Computed values

Q: What does PET-OMAD, anharmonic (SCPH) (on a structure that the potential relaxed and DFT didn't) give for PbGeTe2 [R-3m] (temperature: 300)?
A: The minimum static SCPH frequency in the supercell at 300 K with a machine-learning interatomic potential is 25 cm^-1, the static frequency of the softest cell-doubling mode at 300 K (SCPH, machine-learned potential) is 29 cm^-1, the static frequency of the lowest-lying zone-centre optic mode, provided it is polar, at 300 K by SCPH with a machine-learning interatomic potential is 41 cm^-1, the lattice anharmonicity σ from SCPH calculations at 300 K with a machine-learned force field is 0.35, the vibrational free energy at 300 K from SCPH with a machine-learned potential is -78.3 meV atom⁻¹ and the SCPH stabilisation temperature with a machine-learned force field is 0.0 K.

Task: estimate the PET-OMAD, anharmonic (SCPH) (on a structure that the potential relaxed and DFT didn't) result for Cs6OTe2 [Fm-3m, No. 225] (temperature: 300).
Answer: minimum static SCPH frequency in the supercell at 300 K with a machine-learning interatomic potential 17 cm^-1, static frequency of the softest cell-doubling mode at 300 K (SCPH, machine-learned potential) 21 cm^-1, lattice anharmonicity σ from SCPH calculations at 300 K with a machine-learned force field 0.34, vibrational free energy at 300 K from SCPH with a machine-learned potential -96.5 meV atom⁻¹ and SCPH stabilisation temperature with a machine-learned force field 0.0 K

Task: estimate the PET-OMat, anharmonic (SCPH) (on a structure that the potential relaxed and DFT didn't) result for CaNiF6 [Fm-3m, No. 225] (temperature: 300).
Answer: minimum static SCPH frequency in the supercell at 300 K with a machine-learning interatomic potential -37 cm^-1, static frequency of the softest cell-doubling mode at 300 K (SCPH, machine-learned potential) -36 cm^-1, lattice anharmonicity σ from SCPH calculations at 300 K with a machine-learned force field 0.34 and SCPH stabilisation temperature with a machine-learned force field 1070 K

Q: What does PET-MAD, anharmonic (SCPH), on a structure that the potential relaxed and DFT didn't give for CaCuInP2 [P3m1] (temperature: 300)?
A: The minimum static SCPH frequency in the supercell at 300 K with a machine-learning interatomic potential is 23 cm^-1, the static frequency of the softest cell-doubling mode at 300 K (SCPH, machine-learned potential) is 35 cm^-1, the static frequency of the lowest-lying zone-centre optic mode, provided it is polar, at 300 K by SCPH with a machine-learning interatomic potential is 65 cm^-1, the lattice anharmonicity σ from SCPH calculations at 300 K with a machine-learned force field is 0.23, the vibrational free energy at 300 K from SCPH with a machine-learned potential is -14.7 meV atom⁻¹ and the SCPH stabilisation temperature with a machine-learned force field is 0.0 K.

Q: What does PET-OMAD, anharmonic (SCPH) (on a structure that the potential relaxed and DFT didn't) give for ScTaO4 [I41md, No. 109] (temperature: 300)?
A: The minimum static SCPH frequency in the supercell at 300 K with a machine-learning interatomic potential is 50 cm^-1, the static frequency of the softest cell-doubling mode at 300 K (SCPH, machine-learned potential) is 56 cm^-1, the static frequency of the lowest-lying zone-centre optic mode, provided it is polar, at 300 K by SCPH with a machine-learning interatomic potential is 92 cm^-1, the lattice anharmonicity σ from SCPH calculations at 300 K with a machine-learned force field is 0.23, the vibrational free energy at 300 K from SCPH with a machine-learned potential is 41.6 meV atom⁻¹ and the SCPH stabilisation temperature with a machine-learned force field is 0.0 K.

Q: What does PET-MAD, anharmonic (SCPH), on a structure that the potential relaxed and DFT didn't give for Na2Li2Cu2Se3 [I-4m2, No. 119] (temperature: 300)?
A: The minimum static SCPH frequency in the supercell at 300 K with a machine-learning interatomic potential is 19 cm^-1, the static frequency of the softest cell-doubling mode at 300 K (SCPH, machine-learned potential) is 29 cm^-1, the static frequency of the lowest-lying zone-centre optic mode, provided it is polar, at 300 K by SCPH with a machine-learning interatomic potential is 56 cm^-1, the lattice anharmonicity σ from SCPH calculations at 300 K with a machine-learned force field is 0.38, the vibrational free energy at 300 K from SCPH with a machine-learned potential is -23.8 meV atom⁻¹ and the SCPH stabilisation temperature with a machine-learned force field is 0.0 K.

Q: What does PET-OMAD, anharmonic (SCPH) (on a structure that the potential relaxed and DFT didn't) give for Cs2RbKO4 [Pmm2, No. 25] (temperature: 300)?
A: The minimum static SCPH frequency in the supercell at 300 K with a machine-learning interatomic potential is -17 cm^-1, the static frequency of the softest cell-doubling mode at 300 K (SCPH, machine-learned potential) is -17 cm^-1, the static frequency of the lowest-lying zone-centre optic mode, provided it is polar, at 300 K by SCPH with a machine-learning interatomic potential is 15 cm^-1 and the lattice anharmonicity σ from SCPH calculations at 300 K with a machine-learned force field is 0.36.

Q: What does PET-OMAD, anharmonic (SCPH) (on a structure that the potential relaxed and DFT didn't) give for LiGe2SbTe4 [Cmmm, No. 65] (temperature: 300)?
A: The minimum static SCPH frequency in the supercell at 300 K with a machine-learning interatomic potential is -5 cm^-1, the static frequency of the softest cell-doubling mode at 300 K (SCPH, machine-learned potential) is 29 cm^-1, the static frequency of the lowest-lying zone-centre optic mode, provided it is polar, at 300 K by SCPH with a machine-learning interatomic potential is -5 cm^-1, the lattice anharmonicity σ from SCPH calculations at 300 K with a machine-learned force field is 0.40, the vibrational free energy at 300 K from SCPH with a machine-learned potential is -60.3 meV atom⁻¹ and the SCPH stabilisation temperature with a machine-learned force field is 310 K.

Q: What does PET-OMAD, anharmonic (SCPH) (on a structure that the potential relaxed and DFT didn't) give for KF3 [R-3m, No. 166] (temperature: 300)?
A: The minimum static SCPH frequency in the supercell at 300 K with a machine-learning interatomic potential is -18 cm^-1, the static frequency of the softest cell-doubling mode at 300 K (SCPH, machine-learned potential) is -18 cm^-1, the static frequency of the lowest-lying zone-centre optic mode, provided it is polar, at 300 K by SCPH with a machine-learning interatomic potential is 62 cm^-1 and the lattice anharmonicity σ from SCPH calculations at 300 K with a machine-learned force field is 0.41.

Q: What does PET-OMAD, anharmonic (SCPH) (on a structure that the potential relaxed and DFT didn't) give for NaAsTe2 [R-3m, No. 166] (temperature: 300)?
A: The minimum static SCPH frequency in the supercell at 300 K with a machine-learning interatomic potential is 25 cm^-1, the static frequency of the softest cell-doubling mode at 300 K (SCPH, machine-learned potential) is 25 cm^-1, the static frequency of the lowest-lying zone-centre optic mode, provided it is polar, at 300 K by SCPH with a machine-learning interatomic potential is 80 cm^-1, the lattice anharmonicity σ from SCPH calculations at 300 K with a machine-learned force field is 0.38, the vibrational free energy at 300 K from SCPH with a machine-learned potential is -61.5 meV atom⁻¹ and the SCPH stabilisation temperature with a machine-learned force field is 0.0 K.

Q: What does PET-OMat, anharmonic (SCPH), on a structure that the potential relaxed and DFT didn't give for Sr3HfP3H [Pm-3m, No. 221] (temperature: 300)?
A: The minimum static SCPH frequency in the supercell at 300 K with a machine-learning interatomic potential is -63 cm^-1, the static frequency of the softest cell-doubling mode at 300 K (SCPH, machine-learned potential) is -48 cm^-1, the static frequency of the lowest-lying zone-centre optic mode, provided it is polar, at 300 K by SCPH with a machine-learning interatomic potential is -63 cm^-1 and the lattice anharmonicity σ from SCPH calculations at 300 K with a machine-learned force field is 0.83.

Q: What does PET-OMAD, anharmonic (SCPH) (on a structure that the potential relaxed and DFT didn't) give for Ag2CaMgCl6 [R-3, No. 148] (temperature: 300)?
A: The minimum static SCPH frequency in the supercell at 300 K with a machine-learning interatomic potential is 21 cm^-1, the static frequency of the softest cell-doubling mode at 300 K (SCPH, machine-learned potential) is 23 cm^-1, the lattice anharmonicity σ from SCPH calculations at 300 K with a machine-learned force field is 0.41, the vibrational free energy at 300 K from SCPH with a machine-learned potential is -42.2 meV atom⁻¹ and the SCPH stabilisation temperature with a machine-learned force field is 0.0 K.

Task: estimate the PET-OMAD, anharmonic (SCPH) (on a structure that the potential relaxed and DFT didn't) result for BiF3 [P63/mmc] (temperature: 300).
Answer: minimum static SCPH frequency in the supercell at 300 K with a machine-learning interatomic potential -66 cm^-1, static frequency of the softest cell-doubling mode at 300 K (SCPH, machine-learned potential) -38 cm^-1 and lattice anharmonicity σ from SCPH calculations at 300 K with a machine-learned force field 0.55